Formula & Symmetry & Case & Theory & Remark & Result \\
\hline
CuZr & Cmcm & - & DFT-PBE & doubtful: it includes the strain energy of another functional's geometry & total energy with respect to the Cm structure 4.25 meV atom⁻¹ \\
Zn$_{2}$SnGeO$_{6}$ & R3, No. 146 & - & DFT-PBEsol & - & hole eff. mass (directional harmonic avg.) 2.362 m_e \\
SrCaHfAlO6 & F-43m & -1.5% biaxial strain in the (001) plane & MACE-MPA-0 (machine-learned potential) & - & cell volume per atom 12.2 Å3/atom \\
PbSiBi2 & P3m1 & - & DFT-PBE & doubtful: it includes the strain energy of another functional's geometry & heat of formation 0.35 eV atom⁻¹ \\
CdZnW$_{2}$O$_{8}$ & P2, No. 3 & - & CHGNet 0.3.0 (machine-learned potential) & - & bulk modulus B$_{0}$ 110 GPa \\
Nb$_{2}$CPb & P6$_{3}$/mmc, No. 194 & - & DFT-r2SCAN & - & heat of formation -0.39 eV atom⁻¹ \\
CdMnZnSe$_{3}$ & Imm2, No. 44 & - & DFT-PBEsol & not the ground state; doubtful: the gap is so narrow that the bands may be inverted & conduction-band effective mass 0.04 m_e \\
Cs$_{2}$ClBr & P4/mmm, No. 123 & +3% biaxial strain in the (001) plane & DFT-PBEsol & - & lowest ω$_{opt}$(Γ) (< 0 if imaginary) 29.15 cm-1; direction-averaged optical dielectric constant 2.991; long-wavelength refractive index n$_{∞}$ averaged over polarisation directions 1.730; birefringence Δn (n$_{e}$ − n$_{o}$) -0.004 \\